First-principles data

LiGdS2O8 (space group P-4n2)
functional: PBE+U
net spin moment: 0.58 μB per atom

Mg$_6$MnNiO$_8$ (space group P4/mmm, #123)
functional: r2SCAN
net spin moment: 0.19 μB per atom

Cu$_3$Co$_2$Ni$_3$ (space group P$\bar{4}$m2, #115)
functional: PBE
net spin moment: 0.61 μB per atom

TiV$_2$NbO$_8$ (space group Pmmm, #47), 5 GPa
functional: AM05+U
net spin moment: 0.23 μB per atom

CoNiCu2 (space group P3m1), -2.4% biaxial strain in the (0001) plane
functional: LDA
net spin moment: 0.43 μB per atom

MnO$_2$ (space group P4$_2$nm, #102), +1% uniaxial deformation along [110]
functional: r2SCAN
net spin moment: 0.00 μB per atom

RuHfSr$_{2}$O$_{6}$ (space group I4/m, #87)
functional: PBEsol
net spin moment: 0.20 μB per atom

VTaSe$_4$ (space group P$\bar{6}$m2, #187), -3% (0001) biaxial strain
functional: r2SCAN
net spin moment: 0.16 μB per atom